First-principles data

AgTeO3 (P21/m, #11) by r²SCAN+rVV10 => volume 13.6 Å³/atom
Na2ZnGeO4 (Pc, #7) by r²SCAN+rVV10 => energy of formation -1.92 eV/atom
Rh2Si (Pnma, #62) by DFT (r2SCAN) => net moment 0.00 μB/atom
CaAl2O4 (P21) by DFT (r2SCAN) => bulk modulus 86 GPa
In3AsSe6 (P-1) by r²SCAN+rVV10 => volume 27.3 Å³/atom
HfGeO4 (I41/amd) by hybrid DFT (HSE06) => energy of formation -2.67 eV/atom
Zr3ZnGa3 (C2/m), (10-1) surface by DFT (r2SCAN) => surface energy 1.83 J/m2
CaScBi (I4/mmm) by DFT (PBEsol) => energy of formation -0.72 eV/atom
wurtz-stannite Ag2CdGeS4, neutral Ag-site vacancy, at the Ag-rich extreme by DFT (r2SCAN) => defect formation energy 0.89 eV
(001)-oriented Cs2MgCl4 surface (I4/mmm, #139) by DFT (r2SCAN) => ionization energy 6.06 eV
NiGaO3 (P-1, #2) by r²SCAN+U => energy of a vacancy of O in a face 1.74 eV
(101)-oriented Rb2AgIn7 surface (P4mm, #99) by DFT (r2SCAN) => surface energy 0.46 J/m2
Ag2NiF4 (P21/c, #14) by hybrid DFT (HSE06) => calculated least direct gap 2.81 eV, calculated band gap with spin-orbit coupling 2.59 eV
(101)-oriented Nd3MoO7 surface (P212121, #19) by the study of adsorption in HSE06+D4 (starting from r²SCAN's structures) => adsorption energy of CO by HSE06+D4 -1.42 eV
Cs8Sm8TiGe7Se32 (P1, #1) by HSEsol (remark: 4f moments left out) => net moment 0.00 μB/atom
AgCd2AlSe4 (I-42m, #121) by DD-r²SCANH with spin-orbit coupling => calculated band gap 2.18 eV
PdAl6 (Cmcm, #63) by DFT (r2SCAN) => energy of the cheapest swap of two unlike atoms 0.04 eV
WCr (Cmmm, #65) by DFT (r2SCAN) => density 13.69 g/cm³, energy above competing phases 170 meV/atom, cohesive energy 5.56 eV/atom, states at Fermi level 0.23 per eV per atom
Ga4SiSb2Te (I-42m, #121) by HSE06+D3 => energy of formation -0.17 eV/atom
MnCr8Hf7F48 (P-1, #2) by r²SCAN+U (remark: the magnetic order is undecided) => largest atomic moment 4.22 μB, magnetisation 0.42 T, size of the spin polarisation at Fermi level 100 %, lead of parallel spins over the best other order 0.0 meV per magnetic atom
TcSi (P213) by DFT (r2SCAN) => shear modulus 108 GPa, Young's modulus 282 GPa
Ca2Bi2O5 (P-1, #2), substitutional Na impurity at the Ca site by the study of a defect (r²SCAN, against HSE06's band edges) => defect's formation energy in mid-gap, under the growth that favours it 0.25 eV
Ta2Nb3C4 (C2/m), (31-2) surface, sites: 1 by RPA, on RPBE's structures => adsorption energy of H in the RPA -0.54 eV
PtGaSn (P4/nmm), (101) surface by RPBE => adsorption energy of H by RPBE 0.07 eV, adsorption energy of OH by RPBE 0.15 eV, adsorption energy of H less that of OH by RPBE -0.08 eV
BaY2S4 (Pnma, #62) by hybrid DFT (HSE06) => calculated least direct gap 2.68 eV, calculated band gap with spin-orbit coupling 2.67 eV, density 4.10 g/cm³, energy above competing phases -64 meV/atom; vs experimental value: density = 4.1 g/cm³ (CaFe2O4 type, pycnometry)
epsilon-FeSi by r²SCANh => calculated band gap 0.22 eV; vs experimental value: band gap = 0.06 eV (B20, approximate value)
TcSi23O48 (P1, #1) by DFT (r2SCAN) => density 1.48 g/cm³, energy above competing phases 68 meV/atom, cohesive energy 6.37 eV/atom
ScGeSe (P4/nmm, #129) by DFT (r2SCAN) => energy of the cheapest swap of two unlike atoms 2.68 eV
Ba4Pd3Cu (Pmm2, #25) by DFT (r2SCAN) => bulk modulus 29 GPa
SrIn2As2 (P63/mmc, #194) by QSGW => least direct gap by QSGW 0.44 eV
double perovskite Sr2MgUO6 by derived from a search for surface states (r²SCAN) (remark: may differ on a face or cut of like energy) => share of the crystal's semilocal gap that the face keeps 64 %
Hf6Pd7Ga16 (Fm-3m, #225) by DFT (r2SCAN) => shear modulus 52 GPa, Young's modulus 139 GPa